Within r²SCAN, an O atom (bonded to 2 In and 1 Ga; to 2 In, 1 Ga and 1 Zn without the defect; 3.46 Å from the defect) at interstitial H (charge -1; as a hydroxyl; nearest metals Zn at 2.3 Å, Ga at 2.3 Å, In at 2.6 Å, Ga at 2.7 Å and Ga at 3.2 Å) in InGaZnO4 (amorphous) (remark: such values missed their lab check; a learned potential made the glass; it may ionize in a larger cell; metals trap two of the electrons, and in HSE06 such forms are almost never as stable as charge +1; includes a lasting rearrangement of the glass) is found to have a ¹⁷O quadrupolar coupling constant C_Q of 4.54 MHz and an asymmetry parameter η of the electric field gradient tensor of 0.24.

Within HSE06 on r2SCAN geometries, an O atom (bonded to 2 In and 1 Ga; 2.90 Å from the defect) at an O vacancy (charge 0; the missing O was bonded to 2 In and 1 Ga; nearest metals Ga at 1.6 Å, In at 2.2 Å, In at 2.6 Å, Ga at 3.0 Å and In at 3.6 Å) in amorphous In-Ga mixed oxide with a molar In-to-Ga ratio of 3:1 (remark: such values missed their lab check; a learned potential made the glass) is found to have a ¹⁷O quadrupolar coupling constant C_Q of 3.82 MHz.

An O atom (bonded to 2 In and 2 Zn at 1.91 to 2.27 Å) in amorphous In-Ga-Zn oxide (In:Ga:Zn = 1:1:2) (defect-free, quenched sample 2) was studied in LAK on r2SCAN geometries (remark: such values missed their lab check; a learned potential made the glass), where its ¹⁷O quadrupolar coupling constant C_Q equals 2.06 MHz.

Within LAK on r2SCAN geometries, an O atom (bonded to 3 In and 1 Zn; 3.01 Å from the defect) at interstitial H (charge -1; as H on metal; nearest metals In at 1.8 Å, In at 2.1 Å, In at 2.7 Å, Zn at 3.1 Å and Zn at 3.4 Å) in amorphous In-Zn mixed oxide with a molar In-to-Zn ratio of 2:1 (remark: such values missed their lab check; a learned potential made the glass; usually not the lowest form at this charge) is found to have a ¹⁷O quadrupolar coupling constant C_Q of -2.30 MHz.